HSE06 ΔSCF on r²SCAN+rVV10 geometries run on Ge(100)-(2×1) with two H atoms per dimer, one at each end, C atom (in C2H6Ga; bonded to 3 H and Ga; one of 2 alike) of the adsorbed product of the step Ge-H* + GaMe3 → Ge-GaMe2* + CH4, surface coverage 0.78 nm⁻² (remark: not checked against measurements; the product may have lower forms) finished: C 1s XPS chemical shift vs. gas-phase Ga(CH3)3 (C bonded to 3 H and Ga) = -1.17 eV
r²SCAN+rVV10 run on short-circuited TiN(111)/Al0.67Sc0.33N(0001)/TiN(111) capacitor with a wurtzite film and Ti-terminated electrodes, 8 cation planes thick, ordered alloy with zigzag chains of the rarer cation, rock-salt TiN strained to fit the film, abrupt single-domain model, with Hf in place of all the outermost cations at its top interface, polarized toward the top interface, planes counted from the interface that the polarization points away from (remark: not checked against measurements; the electrode is strained by up to 5.6%) finished: DOS at the Fermi level in cation layer 1 = 0.057 per eV per cation, DOS at the Fermi level in cation layer 2 = 0.0075 per eV per cation, DOS at the Fermi level in cation layer 3 = 0.00086 per eV per cation, DOS at the Fermi level in cation layer 4 = 0.00024 per eV per cation, DOS at the Fermi level in cation layer 5 = 0.00047 per eV per cation, DOS at the Fermi level in cation layer 6 = 0.0052 per eV per cation
ωB97M-V//ωB97X-D3(BJ) run on gas-phase abstraction reaction of Pt(CH3)2(CO)2 with CH3 to give Pt(CH2)(CH3)(CO)2 and CH4 (remark: this method missed its lab check on transition metals' reaction enthalpies) finished: 298 K reaction enthalpy = -30.0 kJ/mol, reaction Gibbs energy ΔrG at 100 °C and 1 bar = -26.5 kJ/mol, reaction Gibbs energy ΔrG at 200 °C and 1 bar = -25.7 kJ/mol, reaction Gibbs energy ΔrG at 300 °C and 1 bar = -24.9 kJ/mol, reaction Gibbs energy ΔrG at 400 °C and 1 bar = -24.0 kJ/mol
r²SCAN run on Nb4N3 in I4/mmm, B at an interstitial site, energetically favored site, boron surrounded by 6 Nb, supplied by B2H6 decomposition giving off H2 (remark: not checked against measurements) finished: heat of solution without zero-point correction = -0.60 eV, E_sol (with ZPE) = -0.92 eV
binary-encounter-Bethe (BEB) theory on Hartree-Fock orbitals with an ωB97M-V threshold run on gaseous YH(NMe2)2, name: bis(dimethylamido)hydridoyttrium (remark: not checked against measurements) finished: total EI cross section (8 eV) = 0.0376 Å², total EI cross section (10 eV) = 0.705 Å², total EI cross section (12 eV) = 1.90 Å², total EI cross section (15 eV) = 4.05 Å², total EI cross section (20 eV) = 8.44 Å², total EI cross section (30 eV) = 14.7 Å²
r²SCAN+rVV10 run on Si(110), with one H on each top Si atom, etch step (*Si)(*SiH)2SiH + Br2(g) → (*SiH)2SiHBr + *SiBr (Br2 breaking the Si-Si back bond), 1.25 nm² cell finished: dipole moment change Δμz per cell (z pointing out of the surface, after minus before the step, any volatile product removed) = -0.28 e Å
r²SCAN run on AlTiN2 in I4_1/amd, S at an interstitial site, S replaces N and the displaced N goes off-lattice (lowest-energy site), neighbours 3 Al/3 Ti/2 N finished: QTAIM atomic charge q(S) = -1.61 e, S Bader volume = 17.0 Å³
HISS run on cubic Y2O3, vacant Y site, Y site in a shell of 6 O, mean radius 2.28 Å, charge states -2 and -3 with net moments of 1 μB and 0 μB respectively (remark: one charge is never the lowest (negative U); this method missed its lab check) finished: (−2/−3) defect level above the top of the valence band = 2.22 eV, (−2/−3) defect level below the bottom of the conduction band = 4.20 eV
r²SCAN run on amorphous Ga-Zn-O with Ga:Zn = 1:2, O atom (bonded to 2 Ga and 1 Zn; 2.82 Å from the defect) at an O vacancy holding one H (charge -1; as H on metal; the missing O was bonded to 3 Ga; nearest metals Ga at 1.5 Å, Ga at 1.9 Å, Ga at 2.0 Å, Zn at 2.5 Å and Zn at 3.4 Å) (remark: not checked against measurements; a learned potential made the glass; it may ionize in a larger cell; metals trap two of the electrons, and in HSE06 such forms are almost never as stable as charge +1; without the cell's charged background, about 0.2 eV higher per unit of positive charge; with the core hole its sign may differ) finished: O 1s BE shift (initial state only) vs. mean O BE of the defect-free film = -0.32 eV, initial-state O 1s core-level shift (CLS) from the same atom's binding energy in the pristine structure = -0.42 eV
G0W0@r²SCAN + r²SCAN relaxation energies run on Si2CN4 in Aea2, P at an interstitial site (remark: a lower state may be missing; an unsure finite-size correction; the carriers may be the host's own; a charge may not be stable; the host's gap may be too narrow; not converged with the cell's size; not checked against measurements) finished: (−2/−3) defect level above the top of the valence band = 5.54 eV
PBEsol + defect scattering theory run on Al in Fm-3m, F at an interstitial site complexed with the vacancy finished: specific residual resistivity (dilute limit) = 3.39 μΩ cm per at.%
r²SCAN on r²SCAN+rVV10 geometries run on aminated monoclinic HfO2(001), with 3.8 bridging NH2 and 3.8 bridging OH per nm², W atom (in F5W; bonded to 5 F, and to N and O of the surface) of reacted WF6 (split into F5H2NW (with NH2 from the slab, on Hf and O) and F (on Hf)), coverage 0.95 per nm² (remark: the surface is metastable, as it has a lower form; other products may be lower) finished: ground-state partial charge on W from Bader analysis = 3.22 e
r²SCAN run on β-Ga2O3 (C2/m) with V on 4.17% of the Ga sites (1.6×10²¹ cm⁻³), periodic array of neutral dopants, site beside 6 O, at the undoped r2SCAN lattice, site symmetry m, no spin-orbit coupling (remark: not checked against measurements) finished: V contribution to the conduction band minimum = 1.1 %, difference in conduction band edge energy between spin channels (minority minus majority) = 0.014 eV
PBEsol ΔSCF on HSE06 geometries run on a-Al2O3-coated a-In3GaZn2O8, O atom (bonded to 1 Zn at 1.95 Å and 2 In at 2.05 to 2.19 Å; 2.8 Å from the defect's centre; 6.5 Å into the amorphous In3GaZn2O8 from the other interface) at Al on In's site with added H (charge +1; 6.9 Å into the amorphous In3GaZn2O8 from the interface) in a stack (remark: atoms' shifts narrowly missed their lab check; one small model of the interface) finished: O 1s CLS vs. the same atom with the defect absent = 0.56 eV, initial-state O 1s binding energy shift relative to the same atom in the defect-free structure = 0.54 eV, final-state contribution to the O 1s core-level shift relative to the same atom without the defect = 0.02 eV
DD-PBE0 on HSE06 geometries run on 4H-SiC, Cl on the C site complexed with N at an interstitial site, 4H polytype, charge -1, spin 1/2, on the hexagonal site of C, about Cs symmetry, nucleus: C with 4 Si at 1.88 to 1.89 Å, 3.54 Å from the atom with the most spin, mean of 2 alike finished: ¹³C Fermi contact term a = 25.0 MHz, ¹³C anisotropic hyperfine parameter b (A∥ = a + 2b) = 0.23 MHz, Voronoi spin population of the atom = 0.005 electrons
PBEsol on HSE06 geometries run on Al2O3 on Ge(001), O vacancy (charge 0; 3.5 Å into the amorphous Al2O3 from the interface; nearest its centre are Al at 1.5 Å, Al at 1.7 Å and Al at 2.3 Å) in a stack (remark: atoms' shifts narrowly missed their lab check; one small model of the interface) finished: defect-induced initial-state O 1s core-level shift for one atom 3.4 Å from the defect center = -0.02 eV, defect-induced initial-state Al 2p core-level shift for one atom 3.5 Å from the defect center = 0.16 eV, defect-induced initial-state Al 2p core-level shift for one atom 3.6 Å from the defect center = 0.17 eV, defect-induced initial-state Al 2p core-level shift for one atom 3.7 Å from the defect center = -0.04 eV